Computed values

## orthorhombic zinc germanium nitride (100)/rhombohedral boron subarsenide (01-12) stack
r²SCAN+rVV10 with HSE06 band edges results
barrier height for holes going from the film to the substrate: -0.57 eV
barrier height for electrons going from the substrate to the film: -0.70 eV

## cubic aluminum phosphide (110)/tetragonal zinc tin phosphide (110) stack, fit 4
r²SCAN+rVV10 with dielectric-dependent hybrid r²SCAN band edges results
remark: this method missed its lab check
barrier height for holes going from the film to the substrate: -0.96 eV
barrier height for electrons going from the substrate to the film: -0.19 eV

## tetragonal AlGaAs2(100) [zincblende (110)]/tetragonal copper gallium diselenide (110) stack
HSE06 hybrid DFT results
remark: not checked against measurements
barrier height for holes going from the film to the substrate: 0.20 eV
barrier height for electrons going from the substrate to the film: 0.59 eV

## chalcopyrite magnesium germanium arsenide (001)/tetragonal cadmium tin phosphide (100) stack, fit 3
r²SCAN+rVV10 with dielectric-dependent hybrid r²SCAN band edges results
remark: not checked against measurements
barrier height for holes going from the film to the substrate: 0.15 eV
barrier height for electrons going from the substrate to the film: 0.54 eV

## orthorhombic LaAsTe(100)/monoclinic arsenic telluride (100) stack
r²SCAN+rVV10 with HSE06 band edges results
barrier height for holes going from the film to the substrate: 0.47 eV
barrier height for electrons going from the substrate to the film: 0.26 eV

## trigonal CuScS2(11-20)/wurtz-stannite Cu2MgSiS4(110) stack
r²SCAN+rVV10 with HSE06 band edges results
barrier height for holes going from the film to the substrate: 0.15 eV
barrier height for electrons going from the substrate to the film: -1.11 eV

## orthorhombic iron diphosphide (001)/trigonal silicon nitride (10-10) stack
r²SCAN+rVV10 with HSE06 band edges results
barrier height for holes going from the film to the substrate: 1.62 eV
barrier height for electrons going from the substrate to the film: -2.91 eV

## cubic ErAuSn(100)/cubic rubidium bromide (100) stack
r²SCAN+rVV10 with HSE06 band edges results
remark: 4f levels left out
barrier height for holes going from the film to the substrate: 4.87 eV
barrier height for electrons going from the substrate to the film: -0.46 eV

## Fm-3m K2Pt(110) on F-43m ScNiBi(110)
r²SCAN+rVV10 with HSE06 band edges results
barrier height for holes going from the film to the substrate: -1.79 eV
barrier height for electrons going from the substrate to the film: -0.17 eV

## tetragonal zinc gallium telluride (100)/cubic magnesium aluminate (100) stack
r²SCAN+rVV10 with HSE06 band edges results
barrier height for holes going from the film to the substrate: 4.66 eV
barrier height for electrons going from the substrate to the film: -1.07 eV

## defect chalcopyrite zinc aluminum telluride (100)/orthorhombic PtGeSe(010) stack
r²SCAN+rVV10 with HSE06 band edges results
barrier height for holes going from the film to the substrate: -0.16 eV
barrier height for electrons going from the substrate to the film: 1.14 eV

## antifluorite lithium oxide (111)/cubic titanium cobalt antimonide (110) stack
r²SCAN+rVV10 with HSE06 band edges results
barrier height for holes going from the film to the substrate: -2.82 eV
barrier height for electrons going from the substrate to the film: 2.45 eV

## Im-3 IrAs3(110) on I-42d AgInSe2(110)
r²SCAN+rVV10 with HSE06 band edges results
barrier height for holes going from the film to the substrate: 1.38 eV
barrier height for electrons going from the substrate to the film: 1.23 eV

## F-43m InP(110) on Fm-3m GeTe(110)
r²SCAN+rVV10 with HSE06 band edges results
barrier height for holes going from the film to the substrate: -1.24 eV
barrier height for electrons going from the substrate to the film: -0.14 eV

## cubic sodium fluoride (100)/orthorhombic aluminum tantalate (010) stack
r²SCAN+rVV10 with HSE06 band edges results
barrier height for holes going from the film to the substrate: -3.24 eV
barrier height for electrons going from the substrate to the film: 0.61 eV

## tetragonal tin dioxide (101)/hexagonal tungsten diselenide (0001) stack
r²SCAN+rVV10 with HSE06 band edges results
barrier height for holes going from the film to the substrate: -2.66 eV
barrier height for electrons going from the substrate to the film: -1.22 eV

## monoclinic scandium tantalate (11-1)/monoclinic potassium heptafluoroprotactinate(V) (001) stack
r²SCAN+rVV10 with HSE06 band edges results
barrier height for holes going from the film to the substrate: 1.80 eV
barrier height for electrons going from the substrate to the film: 1.67 eV

## F-43m InSb(110) on C2/m Sc2Si2O7(010)
r²SCAN+rVV10 with HSE06 band edges results
barrier height for holes going from the film to the substrate: 3.84 eV
barrier height for electrons going from the substrate to the film: -2.46 eV

## P-3m1 MgAl2C2(0001) on P42/mnm CoF2(101)
r²SCAN+rVV10 with HSE06 band edges results
barrier height for holes going from the film to the substrate: 2.11 eV
barrier height for electrons going from the substrate to the film: -0.33 eV

## chalcopyrite magnesium germanium phosphide (001)/cubic copper(I) bromide (100) stack
r²SCAN+rVV10 results
remark: not checked against measurements
barrier height for holes going from the film to the substrate: -1.22 eV
barrier height for electrons going from the substrate to the film: -0.41 eV

## tetragonal CdZnTe2(100) [zincblende (110)]/cubic gallium nitride (110) stack
r²SCAN+rVV10 with HSE06 band edges results
barrier height for holes going from the film to the substrate: 1.30 eV
barrier height for electrons going from the substrate to the film: -0.18 eV

## antifluorite sodium oxide (110)/tetragonal CZTSe(100) stack
r²SCAN+rVV10 with HSE06 band edges results
barrier height for holes going from the film to the substrate: -1.11 eV
barrier height for electrons going from the substrate to the film: 1.72 eV

## tetragonal bismuth oxyselenide (103)/orthorhombic barium titanate (010) stack
r²SCAN+rVV10 with HSE06 band edges results
barrier height for holes going from the film to the substrate: 1.70 eV

## rhombohedral cadmium cyanamide (01-12)/kesterite CZTS(100) stack
r²SCAN+rVV10 with HSE06 band edges results
barrier height for holes going from the film to the substrate: -0.97 eV
barrier height for electrons going from the substrate to the film: 1.30 eV

## orthorhombic ScAlN2(010) [wurtzite (10-10)]/cubic titanium nickel tin (110) stack
r²SCAN+rVV10 with HSE06 band edges results
barrier height for holes going from the film to the substrate: -2.02 eV
barrier height for electrons going from the substrate to the film: 1.59 eV

## tetragonal zinc cyanamide (110)/orthorhombic lanthanum yttrium oxide (100) stack
r²SCAN+rVV10 with HSE06 band edges results
barrier height for holes going from the film to the substrate: 0.44 eV
barrier height for electrons going from the substrate to the film: -1.00 eV

## tetragonal tin dioxide (100)/trigonal hafnium diselenide (0001) stack
r²SCAN+rVV10 with HSE06 band edges results
barrier height for holes going from the film to the substrate: -2.70 eV
barrier height for electrons going from the substrate to the film: -0.85 eV

## P21/c Pb2O3(10-1) on Fd-3m ZnCr2O4(110)
r²SCAN+rVV10 with HSE06 band edges results
barrier height for holes going from the film to the substrate: -0.16 eV
barrier height for electrons going from the substrate to the film: -2.43 eV

## P3121 Se(10-10) on F-43m SiC(110)
r²SCAN+rVV10 with HSE06 band edges results
barrier height for holes going from the film to the substrate: 0.70 eV
barrier height for electrons going from the substrate to the film: 0.05 eV

## tetragonal barium molybdate (001)/cubic copper niobium sulfide (100) stack
r²SCAN+rVV10 with HSE06 band edges results
barrier height for holes going from the film to the substrate: -2.75 eV
barrier height for electrons going from the substrate to the film: 0.20 eV

## I-42d ZnGeAs2(101) on I-42d CuAlSe2(101), fit 2
r²SCAN+rVV10 results
remark: this method missed its lab check
barrier height for holes going from the film to the substrate: 0.12 eV
barrier height for electrons going from the substrate to the film: -0.81 eV

## Cmce Ta3I7(001) on R-3m BaTiF6(10-10)
r²SCAN+rVV10 with HSE06 band edges results
barrier height for holes going from the film to the substrate: 4.86 eV
barrier height for electrons going from the substrate to the film: -0.53 eV